We ran CCSD(T)//ωB97X-D3(BJ) on gaseous W(CO)(NO) (name: carbonyl(nitrosyl)tungsten) (remark: not checked against measurements; spin-contaminated; a ground state's spin is unsure) and found that its adiabatic ionization potential is 7.47 eV.